{"compound": "gallium mononitride (GaN)", "system": "Pt_{Ga} defect, charge 0, spin 3/2, about C3v symmetry, nucleus: Ga with 4 N at 1.95 to 1.96 Å, 5.17 Å from the atom with the most spin", "method": "PBEsol on HSE06 geometries", "remark": "the isotropic part lacks core polarization", "⁶⁹Ga isotropic hyperfine coupling [MHz]": -1.97, "b(⁶⁹Ga) (axial hf term, A∥ = a + 2b) [MHz]": 0.17}